When Hf2N5NbTi2 [Cm] is calculated with GGA-PBEsol, the lattice parameter along the a axis is 10.23 Å, the cell parameter along the b axis is 3.092 Å and the c lattice constant is 7.597 Å.
We ran GGA-PBEsol on Si substituting for Ga (site 2 of 3) in Ga3AsSb2 [Cmc21] (16.7% Si) and found that its lattice parameter along the a axis is 4.325 Å, its cell parameter along the b axis is 21.45 Å, its c lattice constant is 6.843 Å, its average distance from the dopant site to its 4 nearest neighbors is 2.562 Å and its relative change in volume per atom is -0.046 %.
When CuP3Si2 [P3m1] is calculated with GGA-PBE, the lattice parameter along the a axis is 3.742 Å and the c lattice constant is 9.067 Å.
We ran r²SCAN on FeO4Sb [Cmmm] and found that its lattice parameter along the a axis is 6.453 Å, its cell parameter along the b axis is 6.695 Å and its c lattice constant is 3.083 Å.